DD-PBE0 on HSE06 geometries predicts that the V_N–C_N pair in BN in #216 (charge -1, spin 1/2, about Cs symmetry, nucleus: B with 4 N at 1.54 to 1.57 Å, 5.16 Å from the atom with the most spin, mean of 2 alike) has an isotropic ¹¹B hyperfine coupling constant of 8.23 MHz, a ¹¹B anisotropic hyperfine constant b (A∥ = a + 2b) of 1.07 MHz, an e²qQ/h for ¹¹B of -0.31 MHz and an atomic spin population (Voronoi partitioning) of 0.009 electrons. HSE06 gives Bi_Y in cubic Y₂O₃ in #206 (charge-state-specific ground-state geometry) (remark: not checked against measurements) a defect relaxation volume in charge state -2 at E_F = E_VBM of 16.8 Å3, an Ω_rel for q = -2 with E_F at the conduction-band minimum of 7.5 Å3, a minimum dE_f/dε over defect orientations for biaxial tensile strain in the (001) plane, q = -2, E_F at the VBM of -167 meV/%, a largest (most positive) strain derivative of the formation energy among defect orientations, (001) biaxial tension, charge state -2, Fermi level at the valence band maximum of -155 meV/%, a lowest slope of formation energy vs. tensile strain among defect orientations, uniaxial stress along [110], charge -2, Fermi level at the valence band maximum of -80 meV/% and a max. dE_f/dε over orientations (uniaxial stress ∥ [110], tensile ε > 0, q = -2, E_F = E_VBM) of -45 meV/%. HSE06-D3(BJ)//r2SCAN+rVV10 gives the etch step (*O)2SiF2 + CF3(g) → (*O)SiF2(CF3) + *O• (CF3• breaking the Si-O back bond, from the Si side; once the site has reacted with 1 HF) on non-crystalline SiO₂ with 4.1 F atoms per square nanometre (bonded neighbors of one Si in the initial state: F (1.56 Å), F (1.57 Å), O (1.60 Å), O (1.60 Å), lateral cell area 1.45 nm²) (remark: this method missed its lab check on barriers; one patch of a glass that a learned potential made; one site of one small amorphous model; semilocal DFT tends to lower or remove radicals' barriers; the surface is metastable, as it has a lower form) an activation energy E_a, referenced to the adsorbed state of 2.75 eV, an E_TS − E_separated reactants of 2.58 eV, an energy barrier for the back reaction of 0.25 eV and a largest cumulative energy rise between any state and a later one on the reaction pathway of 2.75 eV. r2SCAN+rVV10 gives a bilayer of MoSiGeN4 (N-Si-N-Mo-N-Ge-N from the bottom) on MoSiGeN4 (N-Ge-N-Mo-N-Si-N from the bottom) with its upper layer shifted 5/12 of the cell's long diagonal from AbBcBbA AbBcBbA stacking (sites lettered from the bottom, anions in capitals, AbBcBbA BcCaCcB is at 1/3) (remark: not checked against measurements) a relative stacking energy (reference: AbBcBbA BcCaCcB) of 7.75 meV per unit cell, an interlayer gap Δz between the interfacial atomic planes of 3.034 Å and an electrostatic potential of the top vacuum region relative to the bottom one of 104.7 mV. ωB97X-D3(BJ) gives the reactant complex of the gas-phase abstraction Rh(EtCp)(cod) + H → Rh(cyclo[C(CHCH3)CHCHCHCH])(cod) + H2 (doublet; cod: 1,5-cyclooctadiene) a relative entropy at 298 K and 1 bar (vs. separated reactants) of -83.4 J/(mol K), a d(Rh–H) of the additional bond between the reactants of 1.56 Å, a Rh–H Mayer BO (additional inter-reactant bond) of 0.84, a sum of Hirshfeld charges on the atoms of the first reactant of 0.09 e and a N_α − N_β on the first reactant fragment of 1.00. RPBE ΔSCF on r2SCAN+rVV10 geometries predicts that a C atom (in a molecule with no bond to the surface; bonded to 3 H and Si; C-Si 1.87 Å) of intact adsorbed SiMe3(OEt) on Ru(0001)-p(2×2)-O (θ = 1/4, hcp sites) (0.99 nm⁻² coverage) (remark: its lab check passed, but had no case like this) has a BE(C 1s) relative to the Fermi edge with single-line experimental calibration of 283.78 eV. ωB97M-V/C-PCM//B3LYP-D4 gives the aqueous oxidation of the Ge-Si bond of Ge(SiH3)(OH)2-SiH3 (a cluster model of SiGe) by H2O2 (6 further explicit waters, etchant at 1 mol/L, multistep oxidation) (remark: this method missed its lab check; ωB97M-V's barriers for Ge and SiGe are far above those from measured etch rates) a log10(k_Eyring/s⁻¹) per bond at 25 °C with 1 mol/L etchant of -3.3. r2SCAN+rVV10 gives the band of the antisymmetric C-H stretch of CH3 bonded to three Mo (the higher in wavenumber of 2 such; one mode per cell) at the reacting site after the step NMe2* → NMe* + CH3* (earlier: NMe2 is adsorbed alone) on pristine Mo(110) slab (supercell cross-section 1.1 nm²) (remark: such values missed their lab check in r2SCAN+rVV10; the product may have lower forms) a band position (harmonic approximation) of 2848 1/cm, an anharmonic vibrational frequency in the Morse approximation of 2694 1/cm and a vibrational wavenumber in the harmonic approximation with hydrogen exchanged for deuterium of 2098 1/cm. r2SCAN gives an O atom (bonded to 2 In and 1 Zn; 3.30 Å from the defect) at an O vacancy holding two H (charge 0; as two H on metals; the missing O was bonded to 1 In, 1 Ga and 1 Zn; nearest metals Ga at 1.7 Å, Zn at 2.1 Å, In at 2.2 Å, Zn at 3.4 Å and Ga at 3.5 Å) in amorphous In-Ga-Zn oxide (In:Ga:Zn = 2:1:2) (remark: not checked against measurements; a learned potential made the glass; with the core hole its sign may differ) an O 1s BE shift (initial state only) vs. mean O BE of the defect-free film of -0.60 eV and an initial-state chemical shift of the O 1s XPS binding energy from the same atom's defect-free value of 0.04 eV. r2SCAN on HSE06 geometries gives Re_Ga in InGaZnO₄ in #10 (Ga and Zn ordered in rows, charge +2, spin 1, about Cs symmetry, nucleus: O with 1 Re at 1.86 Å, 1 Ga at 1.99 Å and 1 Zn at 2.11 Å, 1.86 Å from the atom with the most spin, mean of 2 alike) (remark: in a test radical the isotropic part was over 25% off the all-electron value) a ¹⁷O isotropic hyperfine coupling constant of -8.25 MHz and a ¹⁷O dipolar hyperfine coupling T (A∥ = a_iso + 2T) of -9.17 MHz. r2SCAN + one-dimensional multiphonon theory with HSE06 coupling predicts that the V_Si–S_C pair in 4H-SiC in #186 (at the h site of C and the k site of Si, spin moment 2 μB in charge state 0 and 1 μB in charge state -1) (remark: the spin is unsure; from an extrapolated curve; other routes probably dominate; such values missed their lab check badly, and real capture can be far faster) has a direct multiphonon-emission cross section for valence-band hole capture at 300 K, q = -1 of 3.2e-20 cm². ωB97M-V//r2SCAN+rVV10 gives the reaction H2(g) + CH3* → H* + CH4(g) (exchange with a surface group; the molecule's H atom bonds to the surface group's C atom, and the rest of the molecule stays on the surface) at a surface In atom on otherwise clean (110)-oriented InP surface (with an H-terminated P neighbour, 1.47 nm² supercell) (remark: not checked against measurements) an E_a (relative to the adsorbed state) of 1.54 eV, an E_TS − E(separated reactants) of 1.41 eV, a reverse barrier from the adsorbed products of 1.76 eV and an overall energy barrier including desorption (largest rise from any state to a later one) of 1.54 eV. ωB97M-V/SMD//B3LYP-D4 gives the reaction HF + Sc(OH)₂(NHScCl₂(H₂O))(H₂O) → Sc(OH)₂(NH₂)(H₂O) + ScFCl₂(H₂O) in water (pure water as a continuum only, non-dissociated solutes at 1 mol/L) (remark: checked against only a few measurements; the continuum hydrates HF too weakly) a free energy of reaction ΔG_r (T = 25 °C) of -101.9 kJ/mol and an electronic energy difference ΔE_el (products minus reactants) of -87.7 kJ/mol. r2SCAN-D4//ωB97X-D3(BJ) predicts that the vapor-phase ligand metathesis of SiH₃N(CH₃)₂ with BBr₃ giving SiH₂BrN(CH₃)₂ and BHBr₂ (remark: not checked against measurements) has an enthalpy of the singlet transition state relative to the separated reactants at 298 K of 20.6 kJ/mol. PBEsol ΔSCF on r2SCAN+rVV10 geometries gives a surface F atom (bonded to H and Zn; 0.7 Å above the adsorbate-free surface's top heavy atom; one of 2 alike) beside reacted acetic acid (split into C2H3O2 (on Zn) and H (on F)) on fluorinated wurtzite ZnO(0001), with 5.6 bridging F per nm² (0.92 nm⁻² coverage) (remark: its lab check passed, but had no case like this; the slab has an unscreened polarization field; the slab's own field lowers the top's lines by roughly 0.2 eV against the substrate's; other products may be lower) a F 1s BE (vs. E_vac of the adsorbate-free surface, one-point calibration to experiment) of 690.68 eV. HSE06 predicts that the Sc_Hf–Mg_Hf pair in monoclinic HfO₂ (charge 0, spin 1/2, about C1 symmetry, nucleus: Mg with 7 O at 2.00 to 2.44 Å, part of the defect, 2.44 Å from the atom with the most spin) (remark: the sign means little, as η is near 1) has a C_Q(²⁵Mg) of 3.83 MHz and a nuclear quadrupole coupling asymmetry η of 1.